Ta<sub>2</sub>TiSiC<sub>4</sub> (P3m1), +2% biaxial strain in the (10-10) plane, other dimensions held | N12 | mean density of states in a window of roughly ±0.2 eV centred on E<sub>F</sub>: 0.502 states/eV per atom | energy difference ΔE with respect to the unstrained lattice: 13.39 meV atom⁻¹ | direction-averaged in-plane stress σ<sub>ip</sub> (positive for tension): 8.536 GPa